Computed values

Calculations on In replacing Sn in BiSnCu (space group #216) (1/8 substitution) with DFT-PBEsol (remark: doubtful) yield a substitution energy of -0.2 eV. Calculations on Sb substituting for Ta in L12 TaCo3 (space group Pm-3m) (12.5% Sb) with r²SCAN+rVV10+SOC yield a near-Fermi-level density of states (DOS, window half-width ≈ 0.4 eV) of 0.836 states/eV per atom. Calculations on the (010) surface of MgBe2S3 (space group Cc) (5.5 Å film) with HLE17 yield an E_vac − E_CBM of 3.3 eV. Calculations on a neutral Te-on-Pb antisite defect (next to 1 S, 3 Se and 2 Te) in Pb4SSe2Te (space group #10) (32-site supercell) with DFT-HSE06 (remark: doubtful: the cells may differ in a second way, such as a distortion that only some of them made, so their differences needn't come from the stated change) yield a theoretical largest energy gap near the Fermi level of 0.579 eV and a theoretical occupied-unoccupied gap of 0.579 eV. With DFT-r2SCAN, we obtain for Ag3Fr3Sb2 (space group #166) a directional harmonic mean hole mass ⟨1/mh*⟩⁻¹ of 0.709 m_0, a G_Hill of 5.95 GPa, an E_VRH of 16.01 GPa, a single-crystal elastic constant C11 of 25.79 GPa, a single-crystal elastic constant C12 of 10.95 GPa and a single-crystal elastic constant C13 of 12.26 GPa. With vdW-DF2, we obtain for a Co2BaN2(101) slab (space group #140) (thickness t = 7.5 Å) (remark: doubtful: it includes the strain energy of another functional's geometry) a specific surface energy of 0.8 J/m². Calculations on Tl replacing In (site 1 of 2) in SnInSb (space group #160) (1/8 substitution) with TM (remark: doubtful: it includes the strain energy of another functional's geometry) yield a substitution energy of 0.1 eV. With WC, we obtain for a neutral Sn-on-In antisite (site 1 of 2) in YIn2SnSe4 (space group P2/m) (32-atom cell, from the pure elements) (remark: doubtful: it includes the strain energy of another functional's geometry) a defect formation enthalpy ΔHf of -0.2 eV. Calculations on a neutral Ga-on-In antisite defect in Ga2InBa5 (space group #140) (32-site supercell) with r²SCAN+SOC yield a near-Fermi-level density of states (DOS, window half-width ≈ 0.4 eV) of 1.020 states/eV per atom. Calculations on Mn replacing Fe in ferric titanate (space group #15) (1/8 substitution) with PBEsol+DMFT yield a max. long-lived d moment (PM state) of 4.686 Bohr magnetons and a maximum short-time (τ = 0) d-shell moment of 4.717 Bohr magnetons. With DFT-PBEsol, we obtain for H substituting for O in reidite (ZrSiO4) (space group I41/a) (1 in 16) a net spin magnetic moment per cell of 1 Bohr magnetons and a largest atomic spin magnetic moment of 0.218 Bohr magnetons. Calculations on Zn substituting for Cu in RuCu2Al6 (space group P-3m1) (1 in 8) with DFT-r2SCAN yield a near-Fermi-level density of states (DOS, window half-width ≈ 0.4 eV) of 0.351 states/eV per atom. With DFT-PBEsol, we obtain for the (100) surface of Nb2Ir2In (space group P4/mbm) (11.5 Å film) a workfunction of 4.3 eV. Calculations on a Hf2AsP(11-20) slab (space group #194) (thickness t = 7.4 Å) with DFT-PBEsol yield a workfunction of 4.1 eV. Calculations on AgPdYMg (space group #216) with DFT-PBEsol yield a single-crystal elastic constant C44 of 20.57 GPa, a Voigt-Reuss-Hill Poisson ratio ν_VRH of 0.390, an aggregate compressional wave velocity VP of 4.029 km/s, a polycrystalline shear wave velocity of 1.714 km/s and a θD^el of 214.4 K. Calculations on a neutral O interstitial in SnPb4S4Se (space group #12) (30-site supercell) with TPSS (remark: doubtful: the cells may differ in a second way, such as a distortion that only some of them made, so their differences needn't come from the stated change) yield a theoretical largest energy gap near the Fermi level of 0.262 eV and a theoretical occupied-unoccupied gap of 0.262 eV. Calculations on a Ni5Ir4(110) slab (space group #139) (thickness t = 22.0 Å) with PET-OMat-S (machine-learned potential) yield a specific surface energy of 2.5 J/m². With PET-MAD-S 1.6 (machine-learned potential), we obtain for an Al4Pt2Co(0001) slab (space group #166) (thickness t = 6.8 Å) a specific surface energy of 1.5 J/m². Calculations on Mn substituting for Nb in Ta2NbSi2 (space group P4/mbm) (1 in 6) with DFT-PBEsol yield a near-Fermi-level density of states (DOS, window half-width ≈ 0.4 eV) of 0.532 states/eV per atom, a spin polarization around the Fermi energy of -4.12 %, a net spin magnetic moment per cell of 3.059 Bohr magnetons and a largest atomic spin magnetic moment of 2.732 Bohr magnetons. Calculations on the (001) surface of TaNi (space group P4/nmm) (11.5 Å film) with DFT-r2SCAN yield a workfunction of 4.6 eV. Calculations on a Ta2TiGe2(100) slab (space group #127) (thickness t = 10.1 Å) with DFT-r2SCAN yield a specific surface energy of 2.5 J/m². Calculations on Rh2ScSi (space group #139) with DFT-PBEsol yield a heat of formation of -1.0 eV atom⁻¹. Calculations on Ru replacing Ge in Ti5Ge3 (space group #193) (1/12 substitution) with DFT-r2SCAN yield a substitution energy of 1.5 eV. Calculations on Ti6O11Cl (space group Cm) (far pair) with optPBE-vdW yield a theoretical largest energy gap near the Fermi level of 1.539 eV and a theoretical occupied-unoccupied gap of 0.000 eV. Calculations on P replacing S (site 1 of 2) in Ge5S2SeTe2 (space group #8) (dopant: P, 10%) with DFT-HSE06 yield a theoretical occupied-unoccupied gap of 0.000 eV. Calculations on GaNiAg2F8 (space group #65) with DFT-r2SCAN yield a theoretical Eg of 0.0 eV. Calculations on Pb replacing Mg in AgMgSr2 (space group #225) (1/8 substitution) with PET-OMat-S (machine-learned potential) yield a substitution energy of -1.4 eV. With TM, we obtain for a (001)-oriented slab of CmAs (roughly 12 Å in thickness, tin in place of the outermost curium) a net magnetization of 1.7 μB/atom. With DFT-r2SCAN, we obtain for Ni substituting for Pd (next to 12 Pd) in FePd7 (space group Fmmm) (1 in 28) a near-Fermi-level density of states (DOS, window half-width ≈ 0.4 eV) of 0.858 states/eV per atom, a spin polarization around the Fermi energy of -37.53 %, a net spin magnetic moment per cell of 24.07 Bohr magnetons and a largest atomic spin magnetic moment of 3.598 Bohr magnetons. With DFT-HSE06, we obtain for a SnNiSb(100) slab (space group #31) (thickness t = 10.3 Å) a workfunction of 4.4 eV. Calculations on Zn substituting for Ag (site 3 of 6) in Ag2Cu (space group P3m1) (1 in 24) with DFT-HSE06 yield a substitution energy of -0.2 eV. With PBEsol+DMFT, we obtain for Ba replacing La in NiLa2O4 (space group #64) (dopant: Ba, 12.5%) a max. long-lived d moment (PM state) of 1.609 Bohr magnetons and a maximum short-time (τ = 0) d-shell moment of 1.754 Bohr magnetons.